With r²SCAN, we obtain for Bi<sub>2</sub>Hg(10-10) [P-3m1, trigonal] (3.9 Å slab) a DOS within ~0.2 eV of E<sub>F</sub> of 0.454 states/eV per atom.
With GGA-PBEsol, we obtain for a (0001) film of Cu3Si (about 8 Å thick, with Ag for the outermost Cu) (remark: doubtful) a DOS within ~0.2 eV of E<sub>F</sub> of 0.405 states/eV per atom.
Calculations on Pd7In3 [C2/m] with GGA-PBEsol yield a DOS within ~0.2 eV of E<sub>F</sub> of 0.294 states/eV per atom, an isotropic shear modulus μ (Hill approximation) of 54.67 GPa, a Hill-averaged Young's modulus of 147.6 GPa, a VRH Poisson's ratio of 0.350, a longitudinal acoustic velocity (polycrystalline average) of 4.565 km/s and a polycrystalline transverse sound velocity of 2.194 km/s.
With HSE, we obtain for In<sub>4</sub>MgCa<sub>3</sub>(110) [P4/mmm, tetragonal] (13.1 Å slab) (remark: doubtful: the cell's symmetry or starting geometry may have kept it from a lower structure) a DOS within ~0.2 eV of E<sub>F</sub> of 0.331 states/eV per atom.
With LDA, we obtain for Cu<sub>2</sub>NiIr(110) [P4mm, tetragonal] (7.4 Å slab) a DOS within ~0.2 eV of E<sub>F</sub> of 1.064 states/eV per atom.
Calculations on Ru<sub>3</sub>TiSc<sub>2</sub>Si<sub>3</sub>(010) [Amm2, orthorhombic] (5.8 Å slab) with rev-vdW-DF2 yield a DOS within ~0.2 eV of E<sub>F</sub> of 0.887 states/eV per atom.
Calculations on Zr2Co2Al [Immm] with OFR2 yield a DOS within ~0.2 eV of E<sub>F</sub> of 0.922 states/eV per atom.
With r²SCAN, we obtain for Zn<sub>2</sub>AuLaGe(100) [I4mm, tetragonal] (8.5 Å slab) a DOS within ~0.2 eV of E<sub>F</sub> of 0.457 states/eV per atom.
Calculations on Sn<sub>2</sub>Au<sub>2</sub>CuAg(001) [Immm, orthorhombic] (20.3 Å slab) with GGA-PBEsol (remark: doubtful) yield a DOS within ~0.2 eV of E<sub>F</sub> of 0.410 states/eV per atom.
Calculations on Pt<sub>2</sub>ZrSr(110) [P4/mmm, tetragonal] (12.0 Å slab) with rMS-RPBEl yield a DOS within ~0.2 eV of E<sub>F</sub> of 0.639 states/eV per atom.
With WC, we obtain for AlPtCa(100) [Pnma, orthorhombic] (10.6 Å slab) (remark: doubtful) a DOS within ~0.2 eV of E<sub>F</sub> of 0.575 states/eV per atom.
With r2SCAN+SOC, we obtain for SnNbHf(100) [I4/mmm, tetragonal] (4.0 Å slab) a DOS within ~0.2 eV of E<sub>F</sub> of 1.277 states/eV per atom.
Calculations on a (11-20) film of Y2AsSb (about 8 Å thick (on the ordered crystal's own axes), with La for the outermost Y) with LDA yield a DOS within ~0.2 eV of E<sub>F</sub> of 0.222 states/eV per atom.
With r²SCAN, we obtain for Ga<sub>2</sub>Au<sub>5</sub>Ge<sub>2</sub> [C2/m, monoclinic] a DOS within ~0.2 eV of E<sub>F</sub> of 0.360 states/eV per atom.
With r²SCAN, we obtain for Co5Al [P-62m] a DOS within ~0.2 eV of E<sub>F</sub> of 0.607 states/eV per atom, a spin polarization near E<sub>F</sub> of -53.98 % and a largest local spin magnetic moment μ<sub>spin</sub> of 1.833 μB.
With r²SCAN, we obtain for Cu<sub>4</sub>Au<sub>5</sub>(001) [I4/mmm, tetragonal] (3.6 Å slab) (remark: doubtful) a DOS within ~0.2 eV of E<sub>F</sub> of 0.438 states/eV per atom.
With LDA, we obtain for the (100) surface of Y4Ga2O [I4/mmm] (4.5 Å film) a DOS within ~0.2 eV of E<sub>F</sub> of 0.629 states/eV per atom.
With HISS, we obtain for a (101)-oriented film of AgPt<sub>4</sub> (~10 Å slab cut parallel to {531} of the cubic parent structure, with Pd occupying the outermost Pt sites) a DOS within ~0.2 eV of E<sub>F</sub> of 0.654 states/eV per atom.
With r²SCAN, we obtain for orthorhombic FeB<sub>4</sub>(010) (5.3 Å slab) a DOS within ~0.2 eV of E<sub>F</sub> of 0.330 states/eV per atom, a spin polarization near E<sub>F</sub> of -20.37 % and a largest local spin magnetic moment μ<sub>spin</sub> of 1.259 μB.
With HSE, we obtain for Au<sub>6</sub>PdMg(100) [I4/mmm, tetragonal] (4.0 Å slab) a DOS within ~0.2 eV of E<sub>F</sub> of 0.390 states/eV per atom.
With GGA-PBEsol, we obtain for ScVB4 [P6/mmm] a DOS within ~0.2 eV of E<sub>F</sub> of 0.197 states/eV per atom, an isotropic shear modulus μ (Hill approximation) of 247.2 GPa, a Hill-averaged Young's modulus of 554.5 GPa, an elastic modulus C<sub>11</sub> of 624.2 GPa, an elastic modulus C<sub>12</sub> of 67.40 GPa and an elastic modulus C<sub>13</sub> of 98.77 GPa.
Calculations on WNbGe<sub>4</sub>(110) [C2/m, monoclinic] (9.3 Å slab) with LDA yield a DOS within ~0.2 eV of E<sub>F</sub> of 0.548 states/eV per atom.
Calculations on the (101) surface of BaMgAu [P4/nmm] (4.0 Å film) with r2SCAN+SOC (remark: doubtful) yield a DOS within ~0.2 eV of E<sub>F</sub> of 0.590 states/eV per atom.
Calculations on Au<sub>2</sub>ScY<sub>2</sub>(100) [P4/mbm, tetragonal] (11.9 Å slab) with N12 yield a DOS within ~0.2 eV of E<sub>F</sub> of 1.251 states/eV per atom.